r2SCAN run on Ti₃VSi₂Ge₂ [Pmmm], +0.8% biaxial strain in the (001) plane finished: maximum first-shell V–neighbour separation r_max = 2.892 Å
PBEsol run on TiVO₄ [Cmmm], -1.2% biaxial strain in the (100) plane finished: maximum first-shell V–neighbour separation r_max = 1.936 Å, strain perpendicular to the (100) plane = 0.440 %